First-principles data

r2SCAN+rVV10 run on La6AuS5 (C2/m) finished: interband ε2 (3 eV) = 4.2, interband ε2 (5 eV) = 4.7
r²SCAN run on Th2Cd3Pb3 (Pmmm) finished: interband ε2 (0.5 eV) = 101, interband ε2 (0.75 eV) = 55, interband ε2 (1 eV) = 38, interband ε2 (1.25 eV) = 28, interband ε2 (1.5 eV) = 21, interband ε2 (2 eV) = 16
r²SCAN run on IrPtGe6S2 (P-1) finished: interband ε2 (0.5 eV) = 18, interband ε2 (0.75 eV) = 14, interband ε2 (1 eV) = 13, interband ε2 (1.25 eV) = 14, interband ε2 (1.5 eV) = 13, interband ε2 (2 eV) = 19
r²SCAN run on HfNiPtGa (F-43m) finished: interband ε2 (0.5 eV) = 46, interband ε2 (0.75 eV) = 49, interband ε2 (1 eV) = 32, interband ε2 (1.25 eV) = 17, interband ε2 (1.5 eV) = 11, interband ε2 (2 eV) = 13
r²SCAN run on TiNbCP (P63mc) finished: interband ε2 (0.5 eV) = 61, interband ε2 (0.75 eV) = 49, interband ε2 (1 eV) = 41, interband ε2 (1.25 eV) = 32, interband ε2 (1.5 eV) = 27, interband ε2 (2 eV) = 19
r²SCAN run on TiAl3-type HfGa3 finished: interband ε2 (3 eV) = 33, interband ε2 (5 eV) = 12
r²SCAN run on Ti2Ga3 (P4/m) finished: interband ε2 (0.5 eV) = 54, interband ε2 (0.75 eV) = 34, interband ε2 (1 eV) = 28, interband ε2 (1.25 eV) = 28, interband ε2 (1.5 eV) = 24, interband ε2 (2 eV) = 20
r2SCAN+rVV10 run on Ta2WSeS5 (Cm) finished: interband ε2 (0.5 eV) = 6.9, interband ε2 (0.75 eV) = 5.1, interband ε2 (1 eV) = 3.7, interband ε2 (1.25 eV) = 1.0, interband ε2 (1.5 eV) = 0.66, interband ε2 (2 eV) = 0.92
r²SCAN run on YPt2Ga2 (I4/mmm) finished: interband ε2 (0.5 eV) = 62, interband ε2 (0.75 eV) = 47, interband ε2 (1 eV) = 32, interband ε2 (1.25 eV) = 25, interband ε2 (1.5 eV) = 16, interband ε2 (2 eV) = 8.2
r2SCAN+rVV10 run on Y4GeTe3 (Cmmm) finished: interband ε2 (3 eV) = 5.8, interband ε2 (5 eV) = 10
r²SCAN run on Zr6NbPd5 (Immm) finished: interband ε2 (0.5 eV) = 107, interband ε2 (0.75 eV) = 60, interband ε2 (1 eV) = 44, interband ε2 (1.25 eV) = 37, interband ε2 (1.5 eV) = 28, interband ε2 (2 eV) = 15
r²SCAN run on HfTaNi4 (Imma) finished: interband ε2 (3 eV) = 29, interband ε2 (5 eV) = 13